| crystal | symmetry | system | theory | result |
|---|---|---|---|---|
| TiPdSi2 | Pmmm | - | PET-OMat-S (machine-learned potential) | lowest optical phonon at the zone centre (negative if imaginary) 81.43 cm⁻¹ |
| TlHF<sub>2</sub> | R-3m, no. 166 | - | N12 | lowest optical phonon at the zone centre (negative if imaginary) -28.45 cm⁻¹; mean electronic relative permittivity 2.270; long-wavelength refractive index (mean over directions) 1.507; birefringence (extraordinary less ordinary index) -0.020 |
| CsK<sub>5</sub>P<sub>2</sub> | P3m1, no. 156 | - | r2SCAN meta-GGA | lowest optical phonon at the zone centre (negative if imaginary) 44.92 cm⁻¹ |
| AlB2-type VB<sub>2</sub> | P6/mmm, no. 191 | -2.4% biaxial strain in the (0001) plane, other dimensions held | r2SCAN meta-GGA | lowest optical phonon at the zone centre (negative if imaginary) 512.0 cm⁻¹ |